DFT results

Q: What does DFT (r2SCAN) give for a (10-10) slab of Zn4HfMg (#191) (2 Zn termination above MgHf)?
A: The electron work function is 4.45 eV.

Q: What does DFT (r2SCAN) give for a (001) slab of AgPdCaGe2 (#119) (half a layer of Ge termination above Ca)?
A: The electron work function is 4.07 eV.

Task: estimate the DFT (r2SCAN) result for a (0001) slab of NiMoP2 (#194) (P termination above Mo).
Answer: electron work function 5.63 eV

Q: What does DFT (r2SCAN) give for a (100) slab of InTiZr2N (#123) (ZrIn termination above ZrTiN)?
A: The electron work function is 3.88 eV.